Simulation summary

Calculations on H/Pt(111) (single adatom) with r2SCAN+rVV10 (remark: the program warned about an electronic state) yield a distance to the nearest Pt atom (at the easiest hop's saddle) of 1.77 Å, a height above the clean surface's outermost atom (at the easiest hop's saddle) of 1.00 Å, a Bader charge (at the easiest hop's saddle) of -0.02 e and a magnitude of its Hirshfeld spin moment (at the easiest hop's saddle) of 0.00 μB.